Computed values

Task: estimate the DFT-r2SCAN result for La3ZnIn2 (space group P4/mmm).
Answer: minimum optical phonon frequency ω_min at the Γ point (imaginary modes negative) 59.57 cm⁻¹